{"formula": "cubic CdSe(110)/monoclinic Lu2SiO5(10-1) junction", "xc": "r²SCAN+rVV10", "work of separation [J/m²]": 0.48, "shortest distance across [Å]": 2.21, "interface dipole [eV]": -0.22}
{"formula": "Cd0.75Mg0.25S/Hg0.25Zn0.75S on GaAs(001)", "xc": "HSE06 + spin-orbit coupling", "electron barrier from the first layer into the second [eV]": 0.020, "hole barrier from the first layer into the second [eV]": -0.438, "computed first layer's gap [eV]": 2.565, "computed second layer's gap [eV]": 2.147}